DFT results

Crystal & Space group & Theory & Result \\
\hline
V2Pd3Pt & No. 25 & r²SCAN & logarithmic volume derivative of the magnetic moment 2.91; B 191 GPa \\
Y4MgRuCu2 & No. 166 & r²SCAN & interband imaginary permittivity ε″ at 0.5 eV 62; interband imaginary permittivity ε″ at 0.75 eV 42; interband imaginary permittivity ε″ at 1 eV 21; interband imaginary permittivity ε″ at 1.25 eV 13; interband imaginary permittivity ε″ at 1.5 eV 13; interband imaginary permittivity ε″ at 2 eV 15 \\